According to r²SCAN, an O atom (bonded to 1 In, 1 Ga and 1 Zn; 3.57 Å from the defect) at an O vacancy holding one H (charge +1; as H on metal; the missing O was bonded to 2 In and 1 Zn; nearest metals Zn at 1.9 Å, In at 2.1 Å, In at 2.3 Å, Ga at 3.2 Å and Ga at 3.3 Å) in amorphous InGaZnO4 generated with a cooling rate of 270 K/ps (remark: not checked against measurements; a learned potential made the glass; without the cell's charged background, about 0.2 eV higher per unit of positive charge; with the core hole its sign may differ) has an initial-state contribution to the O 1s binding energy shift from the average over O atoms in the defect-free film of -0.19 eV and an initial-state O 1s core-level shift (CLS) from the same atom's binding energy in the pristine structure of 0.06 eV.